Computed values

atomic O adsorbed on Ru(0001) precovered with 2.0 tmm per nm², 1.02 nm² cell, tmm: trimethylenemethane | optB88-vdW//rev-vdW-DF2 (remark: the same calculation in rev-vdW-DF2 missed its lab check on clean surfaces) | formation energy relative to H2O(g) and H2(g) -0.61 eV | adsorption energy difference from the bare surface (positive if weaker) 0.07 eV
SiBr(CH3)2 adsorbed on Mo(110) | optB88-vdW//rev-vdW-DF2 (remark: the same calculation in rev-vdW-DF2 missed its lab check; some starts fell apart, so it may be short-lived) | energy of formation from CH4(g), SiH4(g), HBr(g) and H2(g) -0.22 eV
interstitial H in amorphous InGaZnO4 of low density (5.24 g/cm³), mean over sites, Fermi level at the conduction band minimum, against ½H2 | HSE06 hybrid DFT (remark: a learned potential made the glass; not checked against measurements) | E_f (q = +1) -0.63 eV | formation energy in charge state -1 (hydride configurations only for charge -1) 0.86 eV
CHCCHC adsorbed on Rh(111) | RPBE//rev-vdW-DF2 (remark: the same calculation in rev-vdW-DF2 missed its lab check) | formation energy relative to CH4(g) and H2(g) 5.84 eV